Simulation summary

At the r2SCAN ΔSCF on r2SCAN+rVV10 geometries level, a Zr atom (bonded to 4 Cl, and to 3 O of the surface) of intact adsorbed ZrCl4 on bare (0001) surface of α-Al2O3 (coverage 0.73 × 10¹⁴ cm⁻²) (remark: not checked against measurements; less sure for a transition metal in a compound) shows a Zr 3d5/2 binding-energy shift excluding final-state relaxation, relative to Zr coordinated to 4 Cl in gaseous ZrCl4 of -0.20 eV. According to r2SCAN ΔSCF on r2SCAN+rVV10 geometries, a Zr atom (bonded to 4 Cl, and to 2 N of the surface) of intact adsorbed ZrCl4 on (2×1)-reconstructed Si(100) surface with one Si–NH2 and one Si–H per dimer, all Si–NH2 on the same side of the row (coverage 0.85 × 10¹⁴ cm⁻²) (remark: not checked against measurements; less sure for a transition metal in a compound) has a Zr 3d5/2 binding-energy shift excluding final-state relaxation, relative to Zr coordinated to 4 Cl in gaseous ZrCl4 of -1.48 eV.